Simulation summary

| Crystal | Theory | Remark | Work of separation [J/m²] |
|---|---|---|---|
| Ag(111)/InF3(0001) interface | r2SCAN+rVV10 | this method failed a lab check: work of separation | 0.593 |
| SrSn2As2(0001)/AlN(11-20) interface | r2SCAN+rVV10 | this method failed a lab check: work of separation | 0.651 |